DFT results

| compound | symmetry | system | theory | result |
|---|---|---|---|---|
| CuAu-ordered GaAlAs2 | P-4m2 | interstitial Ta, an ordered alloy | DFT (r2SCAN) | Bader charge of the Ta atom in charge state +2 0.92 e; Bader charge of the Ta atom in charge state +1 0.82 e; Bader charge of the Ta atom in charge state 0 0.73 e; Bader charge of the Ta atom in charge state -1 0.43 e |
| unmodified anatase TiO₂(101) | - | ligand transfer O* + SO2Cl2 → O-SO2Cl* + Cl*, which hands Cl to a top Ti atom (originally bonded to 5 O), 1.55 nm² cell | r²SCAN+rVV10 | net Bader charge on the reacting Ti atom at the saddle point 2.31 e; net Bader charge on the reacting O atom at the saddle point -1.22 e; net Bader charge on the reacting S atom at the saddle point 3.00 e; net Bader charge on the reacting Cl atom at the saddle point -0.34 e |